Within PBEsol, AlCaGaPt₂ (space group P4/nmm) is found to have an elastic constant C33 of 187.7 GPa, an elastic constant C44 of 46.08 GPa, a Poisson's ratio (Hill average) of 0.350, a longitudinal speed of sound in a polycrystal of 4.245 km/s, a transverse speed of sound in a polycrystal of 2.042 km/s and an elastic Debye temperature of 259.8 K.
Ga₅LuNi (space group P4/mmm) was studied in PBEsol, where its elastic constant C33 equals 174.6 GPa, its elastic constant C44 equals 41.28 GPa, its Poisson's ratio (Hill average) equals 0.274, its longitudinal speed of sound in a polycrystal equals 4.367 km/s, its transverse speed of sound in a polycrystal equals 2.438 km/s and its elastic Debye temperature equals 318.5 K.
Within r2SCAN, TaNb7 (space group I4/mmm) is found to have an elastic constant C33 of 260.9 GPa, an elastic constant C44 of 23.24 GPa, a Poisson's ratio (Hill average) of 0.413, a longitudinal speed of sound in a polycrystal of 4.826 km/s, a transverse speed of sound in a polycrystal of 1.859 km/s and an elastic Debye temperature of 239.3 K.
Within r2SCAN, LiPSr (space group P6₃/mmc) is found to have an elastic constant C33 of 77.45 GPa, an elastic constant C44 of 39.87 GPa, a Poisson's ratio (Hill average) of 0.175, a longitudinal speed of sound in a polycrystal of 5.683 km/s, a transverse speed of sound in a polycrystal of 3.568 km/s and an elastic Debye temperature of 415.5 K.
BaCuPS4 (space group I-4) was studied in PBEsol, where its elastic constant C33 equals 32.57 GPa, its elastic constant C44 equals 9.27 GPa, its Poisson's ratio (Hill average) equals 0.360, its longitudinal speed of sound in a polycrystal equals 3.861 km/s, its transverse speed of sound in a polycrystal equals 1.804 km/s and its elastic Debye temperature equals 205.8 K.
Al₂BiSb (space group P-4m2) (on the lattice of Ga2SbBi) was studied in PBEsol, where its elastic constant C33 equals 75.37 GPa, its elastic constant C44 equals 33.52 GPa, its Poisson's ratio (Hill average) equals 0.287, its longitudinal speed of sound in a polycrystal equals 4.042 km/s, its transverse speed of sound in a polycrystal equals 2.210 km/s and its elastic Debye temperature equals 235.9 K.
Within PBEsol, Pt₉RuW₂ (space group P4/mmm) is found to have an elastic constant C33 of 401.2 GPa, an elastic constant C44 of 141.3 GPa, a Poisson's ratio (Hill average) of 0.335, a longitudinal speed of sound in a polycrystal of 4.664 km/s, a transverse speed of sound in a polycrystal of 2.324 km/s and an elastic Debye temperature of 315.2 K.
Within HSE06, Ge₄HfPd₂Ti (space group P4mm) is found to have an elastic constant C33 of 201.2 GPa, an elastic constant C44 of 75.80 GPa, a Poisson's ratio (Hill average) of 0.282, a longitudinal speed of sound in a polycrystal of 4.895 km/s, a transverse speed of sound in a polycrystal of 2.699 km/s and an elastic Debye temperature of 353.1 K.
Within LDA, GaMnNb (space group P6₃/mmc) is found to have an elastic constant C33 of 331.9 GPa, an elastic constant C44 of 56.51 GPa, a largest spin moment on one atom of 2.061 μB, a magnetocrystalline anisotropy (positive for an easy axis) of 0.012 meV/atom, a magnetocrystalline anisotropy per volume (positive for an easy axis) of 0.144 MJ/m³ and an orbital moment of the most magnetic element of 0.052 μB.
MoN₄Na₂Si (space group I-4) was studied in r2SCAN, where its elastic constant C33 equals 115.8 GPa, its elastic constant C44 equals 61.18 GPa, its Poisson's ratio (Hill average) equals 0.257, its longitudinal speed of sound in a polycrystal equals 6.579 km/s, its transverse speed of sound in a polycrystal equals 3.761 km/s and its elastic Debye temperature equals 522.7 K.
BaAuRhP2 (space group I-4m2) was studied in r2SCAN, where its elastic constant C33 equals 90.99 GPa, its elastic constant C44 equals 22.42 GPa, its Poisson's ratio (Hill average) equals 0.349, its longitudinal speed of sound in a polycrystal equals 3.608 km/s, its transverse speed of sound in a polycrystal equals 1.738 km/s and its elastic Debye temperature equals 209.5 K.
MoN₄TiV₂ (space group P-6m2) was studied in r2SCAN, where its elastic constant C33 equals 751.0 GPa, its elastic constant C44 equals 219.4 GPa, its Poisson's ratio (Hill average) equals 0.237, its longitudinal speed of sound in a polycrystal equals 9.487 km/s, its transverse speed of sound in a polycrystal equals 5.569 km/s and its elastic Debye temperature equals 875.6 K.
Within PBEsol, MoN₄V₂Zr (space group P-6m2) is found to have an elastic constant C33 of 630.5 GPa, an elastic constant C44 of 199.6 GPa, a Poisson's ratio (Hill average) of 0.261, a longitudinal speed of sound in a polycrystal of 8.665 km/s, a transverse speed of sound in a polycrystal of 4.931 km/s and an elastic Debye temperature of 765.1 K.
Sc4RuFe (space group I422) (at 4 GPa) was studied in r2SCAN, where its elastic constant C33 equals 191.0 GPa, its elastic constant C44 equals 14.31 GPa, its Poisson's ratio (Hill average) equals 0.375, its longitudinal speed of sound in a polycrystal equals 5.448 km/s, its transverse speed of sound in a polycrystal equals 2.436 km/s and its elastic Debye temperature equals 309.8 K.
Within r2SCAN, Ga₅LaNi (space group P4/mmm) is found to have an elastic constant C33 of 159.6 GPa, an elastic constant C44 of 36.67 GPa, a Poisson's ratio (Hill average) of 0.251, a longitudinal speed of sound in a polycrystal of 4.566 km/s, a transverse speed of sound in a polycrystal of 2.634 km/s and an elastic Debye temperature of 327.9 K.
Within PBEsol, NbNi₂Zn₃ (space group P4/mmm) is found to have an elastic constant C33 of 178.2 GPa, an elastic constant C44 of 126.1 GPa, a Poisson's ratio (Hill average) of 0.338, a longitudinal speed of sound in a polycrystal of 5.315 km/s, a transverse speed of sound in a polycrystal of 2.630 km/s and an elastic Debye temperature of 375.5 K.